Calculated properties

According to PBEsol, zinc-blende magnesium selenide in F-43m has a G_H of 15.07 GPa, an E_VRH of 40.93 GPa, a C11 of 59.12 GPa, a C12 of 42.46 GPa and a C44 of 22.40 GPa.
According to r2SCAN, PuSbTe in P4/nmm has a formation energy per atom of -1.2 eV per atom.
At the GFN1-xTB (tight binding) level, SbB4N5 in I-4 (remark: without LO-TO splitting) shows an ω_max(Γ) of 927 cm^-1.
At the SevenNet-0+D3(BJ) (machine-learned potential) level, Ba3ZnSe4 in R-3c shows a cell volume per atom of 32 A^3/atom.
According to PBEsol, Sc3Pt2In in P4/mmm (remark: without LO-TO splitting) has an ω_max(Γ) of 280 cm^-1.
At the LDA level, ordered Hf0.75Ti0.25TaSi in Amm2 shows a calculated energy gap of 0.0 eV.
According to PBEsol, Au7Cu2 in P-31m (remark: without LO-TO splitting) has an ω_max(Γ) of 177 cm^-1.
According to PBEsol, ordered Tl2CTe2.5Se0.5 in C2 has a formation energy per atom of 0.3 eV per atom.
At the HSE06 level, Pb2CdZnSe4 in Pm (at 0.5 GPa) shows a d_max from Zn to its first coordination shell of 2.513 Å and a relative change in volume ΔV/V_0 of -2.120 %.
According to HISS, Fe5Ru4Si3 in Imm2 (on the lattice of Fe5Co4Si3) has a density of states within about 0.4 eV of the Fermi energy of 0.121 states/eV per atom, a spin polarisation of the electronic states near the Fermi level of 36.95 % and a largest single-site spin moment (m_max) of 3.358 μ_B.
According to revTPSS, FeCoAl4O8 in F-43m (using the CdCoAl4O8 cell parameters) has a net spin moment of 0.5 μB/atom.
At the SOGGA11 level, ZnMn2CrO6 in R3 (+1.5% biaxial strain in (0001), no Poisson relaxation) (remark: doubtful: the average over energy may be far from the value at the Fermi level itself, and can even change the other way) shows a density of states within about 0.2 eV of the Fermi energy of 0.277 states/eV per atom and a spin polarisation of the electronic states near the Fermi level of 94.66 %.